Formula; Symmetry; System; Method; Remark; Result
AuPd2Zn; P4/mmm; -; DFT-LDA; -; N(E) within ~0.2 eV of EF 0.514 states/eV per atom
orthorhombic ordered Cd0.2Hg0.2Zn0.6Se; No. 44; -; DFT (r2SCAN); -; hole effective mass (harmonic mean over directions) 0.218 mₑ
tetragonal AuCu2VSe4; No. 111; -; DFT (PBEsol); -; B0 39 GPa
orthorhombic MnPd2PtO6; No. 65; -; MACE-MPA-0 (machine-learned potential); doubtful: the cell is unstable against strain in DFT; "Hill shear modulus 59.64 GPa; isotropic Young's modulus in the Voigt–Reuss–Hill (VRH) scheme 159.7 GPa; Poisson's ratio (Hill) 0.339; longitudinal sound velocity vl (polycrystalline) 5.556 km s⁻¹; polycrystalline transverse sound velocity 2.743 km s⁻¹; Debye temperature derived from elastic moduli 403.8 K"
CsRbC2N2; Pmm2; -; MACE-MPA-0 (machine-learned potential); -; volume per atom 29.0 Å³ per atom
hexagonal NbIrGa; No. 189; -; hybrid DFT (HSE06); doubtful: it includes the strain energy of another functional's geometry; E_f -0.72 eV/atom
orthorhombic Cd4BeSe2Te3; No. 44; -; DFT (PBEsol); -; electron effective mass m* 0.08 mₑ
tetragonal Ti2TaSb; No. 123; -; PET-OMAD-S (machine-learned potential); -; B0 129 GPa
orthorhombic YCu4Ga; No. 65; -; DFT (r2SCAN); -; "length of lattice vector a 5.037 angstrom; b-axis lattice constant 8.702 angstrom; unit-cell edge length c 4.102 angstrom; theoretical density 7.625 g/cm³; nearest-neighbor distance averaged over all atoms 2.570 angstrom"
monoclinic trilithium tantalate (Li3TaO4); No. 12; under biaxial strain of -1% in the (001) plane; DFT (r2SCAN); without LO-TO splitting; highest optical phonon frequency at Γ 761 cm⁻¹
trigonal MgZn2SeTe2; No. 156; -; DFT (PBEsol); -; lowest zone-center optical phonon frequency (negative if imaginary) 32.57 cm⁻¹
tetragonal CuIn3Sb2S2; No. 115; -; hybrid DFT (HSE06); without LO-TO splitting; highest optical phonon frequency at Γ 271 cm⁻¹